Calculated properties

Calculations on zinc-blende ZnSe in F-43m with HSE yield an on-site IFC of Se (isotropic) of 8.6 eV/Å².